DFT (PBEsol) run on MnP-type nickel monosilicide(001) slab (Pnma, orthorhombic), 8.4 Å thin film finished: near-Fermi-level density of states (DOS, window half-width ≈ 0.2 eV) = 0.527 states/eV per atom